{"compound": "MnP-type palladium monosilicide(100) surface", "space_group": "Pnma", "system": "slab thickness = 8.3 Å", "method": "DFT-PBEsol", "DOS near E_F (about ±0.2 eV) [states/eV per atom]": 0.384}
{"compound": "HfVTe₄ (hafnium vanadium telluride)", "space_group": "P2/m", "method": "DFT-PBE", "DOS near E_F (about ±0.2 eV) [states/eV per atom]": 0.491, "degree of spin polarisation around E_F [%]": 56.34, "largest atomic spin magnetic moment [μ_B]": 1.429}
{"compound": "intermetallic CaMg", "system": "film with its surfaces parallel to the (11-20) planes, approx. thickness: 7 Å, orientation: {110} (parent cubic basis), substitution: Li for outermost Ca", "method": "DFT-PBE", "DOS near E_F (about ±0.2 eV) [states/eV per atom]": 0.873}
{"compound": "titanium monosilicide(100) surface", "space_group": "Cmmm", "system": "slab thickness = 9.0 Å", "method": "DFT (LDA)", "DOS near E_F (about ±0.2 eV) [states/eV per atom]": 0.774}
{"compound": "TiNbGe2Si2", "space_group": "C2", "system": "(100) surface, 8.6 Å film", "method": "DFT-PBE", "DOS near E_F (about ±0.2 eV) [states/eV per atom]": 0.583}
{"compound": "ScAuGe (scandium gold germanide)", "space_group": "P4/nmm", "system": "(100) slab, slab thickness = 11.9 Å", "method": "DFT-PBEsol", "DOS near E_F (about ±0.2 eV) [states/eV per atom]": 0.528}
{"compound": "NiSb2", "space_group": "Pnnm", "method": "DFT (LDA)", "DOS near E_F (about ±0.2 eV) [states/eV per atom]": 0.409}
{"compound": "Fe", "space_group": "Fm-3m", "system": "(001) surface, 10.2 Å film", "method": "DFT-PBE", "DOS near E_F (about ±0.2 eV) [states/eV per atom]": 1.191, "degree of spin polarisation around E_F [%]": 6.96, "largest atomic spin magnetic moment [μ_B]": 2.654}